According to transition-state theory with Eckart tunneling on r2SCAN-D4//ωB97X-D3(BJ), the gas-phase proton-transfer reaction Al(C2H5)I2 + HI → AlI3 + C2H6 (remark: the same calculation in ωB97M-V missed its lab check on rates) has a log₁₀[k∞(100 °C)/(cm³ molec⁻¹ s⁻¹)] of -14.3, a log₁₀[k∞(200 °C)/(cm³ molec⁻¹ s⁻¹)] of -14.2, a log₁₀[k∞(300 °C)/(cm³ molec⁻¹ s⁻¹)] of -14.2 and a log₁₀[k∞(400 °C)/(cm³ molec⁻¹ s⁻¹)] of -14.1. According to transition-state theory with Eckart tunneling on r2SCAN-D4//ωB97X-D3(BJ), the metathesis reaction ZrH2F2 + SiH4 → ZrH3F + SiH3F in the gas phase (remark: not checked against measurements) has a log₁₀[k∞(100 °C)/(cm³ molec⁻¹ s⁻¹)] of -27.0, a log₁₀[k∞(200 °C)/(cm³ molec⁻¹ s⁻¹)] of -24.0, a log₁₀[k∞(300 °C)/(cm³ molec⁻¹ s⁻¹)] of -22.1 and a log₁₀[k∞(400 °C)/(cm³ molec⁻¹ s⁻¹)] of -20.8. According to transition-state theory with Eckart tunneling on PBE0-D3(BJ)//ωB97X-D3(BJ), the gas-phase ligand exchange Rh(EtCp)(chd) + AlH3 → RhH(chd) + AlH2(EtCp) (chd: 1,3-cyclohexadiene) (remark: not checked against measurements; in ωB97M-V at 300 °C it's limited by the products' separation, so only an upper bound) has a log₁₀[k∞(100 °C)/(cm³ molec⁻¹ s⁻¹)] of -27.4, a log₁₀[k∞(200 °C)/(cm³ molec⁻¹ s⁻¹)] of -22.9, a log₁₀[k∞(300 °C)/(cm³ molec⁻¹ s⁻¹)] of -20.0 and a log₁₀[k∞(400 °C)/(cm³ molec⁻¹ s⁻¹)] of -17.9. At the transition-state theory with Eckart tunneling on r2SCAN-D4//ωB97X-D3(BJ) level, the gas-phase abstraction Rh(MeCp)(chd) + O → Rh(cyclo[C(CH2)CHCHCHCH])(chd) + OH (chd: 1,3-cyclohexadiene) (remark: not checked against measurements; in ωB97M-V at 300 °C it's limited by collisions, so only an upper bound; a far lower saddle may exist; overstated, as the saddle lies below the reactants; the pair may be trapped as a complex) shows a log₁₀[k∞(100 °C)/(cm³ molec⁻¹ s⁻¹)] of -9.2, a log₁₀[k∞(200 °C)/(cm³ molec⁻¹ s⁻¹)] of -9.2, a log₁₀[k∞(300 °C)/(cm³ molec⁻¹ s⁻¹)] of -9.2 and a log₁₀[k∞(400 °C)/(cm³ molec⁻¹ s⁻¹)] of -9.1. According to transition-state theory with Eckart tunneling on ωB97M-V//ωB97X-D3(BJ), the metathesis reaction WH3(O)Cl + SiH4 → WH4(O) + SiH3Cl in the gas phase (remark: not checked against measurements) has a log₁₀[k∞(100 °C)/(cm³ molec⁻¹ s⁻¹)] of -24.1, a log₁₀[k∞(200 °C)/(cm³ molec⁻¹ s⁻¹)] of -21.8, a log₁₀[k∞(300 °C)/(cm³ molec⁻¹ s⁻¹)] of -20.3 and a log₁₀[k∞(400 °C)/(cm³ molec⁻¹ s⁻¹)] of -19.3. According to transition-state theory with Eckart tunneling on CCSD(T)//ωB97X-D3(BJ), the gas-phase proton-transfer reaction RhCl3F3 + HCl → RhCl4F2 + HF (remark: the same calculation in ωB97M-V missed its lab check on rates; a large T1 diagnostic; a ground state's spin is unsure; a species has a lower, rearranged form; overstated, as the saddle lies below the reactants; its basis overbinds saddles with such heavy atoms, so the barrier is probably too low) has a log₁₀[k∞(100 °C)/(cm³ molec⁻¹ s⁻¹)] of -11.3, a log₁₀[k∞(200 °C)/(cm³ molec⁻¹ s⁻¹)] of -11.6, a log₁₀[k∞(300 °C)/(cm³ molec⁻¹ s⁻¹)] of -11.8 and a log₁₀[k∞(400 °C)/(cm³ molec⁻¹ s⁻¹)] of -11.9. According to transition-state theory with Eckart tunneling on PBE0-D3(BJ)//ωB97X-D3(BJ), the gas-phase protolysis Pt(MeCp)(CH3)3 + (CH3)3CNH2 → Pt((CH3)3CNH)(MeCp)(CH3)2 + CH4 (remark: the same calculation in ωB97M-V missed its lab check on rates) has a log₁₀[k∞(100 °C)/(cm³ molec⁻¹ s⁻¹)] of -40.0, a log₁₀[k∞(200 °C)/(cm³ molec⁻¹ s⁻¹)] of -35.1, a log₁₀[k∞(300 °C)/(cm³ molec⁻¹ s⁻¹)] of -31.8 and a log₁₀[k∞(400 °C)/(cm³ molec⁻¹ s⁻¹)] of -29.4. According to transition-state theory with Eckart tunneling on ωB97M-V//ωB97X-D3(BJ), the homogeneous gas reaction SiCl(CH3)3 + CF3 → SiCl(CH2)(CH3)2 + CHF3 (abstraction route) has a log₁₀[k∞(100 °C)/(cm³ molec⁻¹ s⁻¹)] of -18.0, a log₁₀[k∞(200 °C)/(cm³ molec⁻¹ s⁻¹)] of -17.3, a log₁₀[k∞(300 °C)/(cm³ molec⁻¹ s⁻¹)] of -16.8 and a log₁₀[k∞(400 °C)/(cm³ molec⁻¹ s⁻¹)] of -16.3.